Simulation summary

[PBEsol+DMFT] tetragonal CaFeRuGe₂ in I-4m2, #119: largest long-lived d-shell local moment in the paramagnetic state = 1.810 μB, largest unscreened (instantaneous) d-shell local moment = 2.310 μB, m*/m_band = 3.570
[r²SCAN] vacancy-ordered double perovskite cesium tellurium chloride: lowest ω_opt(Γ) (< 0 if imaginary) = 47.47 1/cm, average lattice thermal conductivity at 300 K = 0.401 W/(m·K), lattice thermal conductivity (κxx + κyy + κzz)/3 at 300 K with one isotope per element = 0.403 W/(m·K)
[DD-RSH-CAM] hexagonal RbScO₂ in P6₃/mmc, #194, 3 GPa: computed VBM–CBM gap = 6.7 eV
[r²SCAN] Ga2AlP2Sb in P3m1, at 3 GPa: a = 3.968 angstrom, lattice parameter c = 9.748 angstrom, theoretical density = 4.375 g/cc, average distance from each atom to its closest neighbor = 2.380 angstrom, minimum distance from Ga to its nearest neighbors = 2.331 angstrom, largest Ga–ligand distance in the first coordination shell = 2.606 angstrom